Simulation summary

When the (010) surface plane of PdIrB in Fdd2 is calculated with the study of adsorption in HSE06+D4 (starting from r2SCAN's structures), the HSE06-D4 Ead of H is -0.76 eV, the HSE06-D4 Ead of S is -2.42 eV and the E_ads(H) − E_ads(S) (HSE06+D4) is 1.66 eV.
We ran DFT (r2SCAN) on Ir4Fe3 in I4/mmm (remark: the magnetic order is undecided) and found that its max. atomic moment is 3.16 μ_B, its μ_0M_s is 0.35 T, its Fermi-level spin polarization magnitude is 8 % and its lowest energy among non-FM spin configurations, referenced to FM is 0.0 meV per magnetic atom.
When NbGe in Fm-3m (NM calculation) is calculated with DFT (r2SCAN), the theoretical density is 7.63 g/cm3, the cohesion energy is 5.31 eV per atom and the DOS at EF is 0.682 per eV per atom.
We ran r2SCAN+rVV10 on WTe3O12 in P-1 and found that its theoretical density is 6.81 g/cm3, its energy relative to competing phases is 10 meV atom⁻¹ and its cohesion energy is 4.46 eV per atom.
When interstitial Ni in wurtzite InN in P63mc is calculated with DFT (r2SCAN), the binding energy (BE) of one additional Ni atom is -2.81 eV, the relaxation volume of one Ni interstitial is 12.6 Å³ and the Δμ_tot of the cell upon incorporation of a single Ni atom is 0.29 μ_B.
When As4Te4 in P2_1/c is calculated with r2SCAN+rVV10, the B0 is 16 GPa.
We ran revTPSS on GaZn in Cmcm and found that its formation energy from the elements is -0.01 eV per atom.
We ran G₀W₀@r2SCAN, with the vacuum from r2SCAN on the (100) surface plane of TiMg4N4 in Cmcm and found that its E_vac − E_VBM at the G0W0 level is 5.40 eV and its G0W0 electron affinity is 1.93 eV.
When VIn3O6 in Ia-3 is calculated with DFT (r2SCAN), the volume is 12.4 Å^3/atom.
When the (010) surface plane of HgAg2SiTeSe3 in P1 is calculated with r2SCAN+rVV10, the specific surface energy is 0.38 J/m2.
When LiCu2Sn in P63/mmc is calculated with DFT (r2SCAN), the mean formation energy of a set of vacancies is 0.74 eV.
When MgRb4Br6 in R-3c is calculated with r2SCAN+rVV10, the volume is 34.9 Å^3/atom.
When Pr2InTe in Cmcm is calculated with r2SCAN+rVV10, the theoretical density is 6.81 g/cm3, the energy relative to competing phases is -12 meV atom⁻¹ and the DOS at EF is 0.51 per eV per atom.
We ran DFT (r2SCAN) on Ni8V in I4/mmm and found that its magnetization M is 0.32 Bohr magnetons per atom.
When Y2Ni21B6 in Fm-3m is calculated with DFT (r2SCAN), the max. atomic moment is 0.41 μ_B, the μ_0M_s is 0.04 T, the Fermi-level spin polarization magnitude is 12 % and the lowest energy among non-FM spin configurations, referenced to FM is 4 meV per magnetic atom.
When Mn16Li7O32 in P1 is calculated with r2SCAN+U, the formation energy from the elements is -2.03 eV per atom.
We ran hybrid DFT (HSE06) on BiSc3B4O12 in R32 and found that its formation energy from the elements is -2.85 eV per atom.
We ran DFT (r2SCAN) on Rh3TiZr2 in Immm and found that its B0 is 182 GPa.
When GaRhSc2 in Fm-3m is calculated with r2SCAN+rVV10, the volume is 17.5 Å^3/atom.
We ran DFT (r2SCAN) on Sn7PdPb8Te16 in Cm and found that its volume is 33.7 Å^3/atom.
We ran PET-MAD corrected by r2SCAN on Rh2SrB2 in Fddd (temperature: 1600) and found that its thermal expansion anisotropy (α_max − α_min along the cell axes) from 300 K to 1600 K in MD with a DFT-corrected potential is 8.4 ppm/K.
When the (211) surface of RhSbSe in P213 is calculated with r2SCAN+rVV10 (remark: may be polar), the specific surface energy is 1.51 J/m2.
We ran DFT (r2SCAN) on V2O5P in I4_1/amd and found that its B0 is 178 GPa.
We ran hybrid DFT (HSE06) on Li2KBO3 in Pnma and found that its calculated direct gap Eg^dir is 5.97 eV.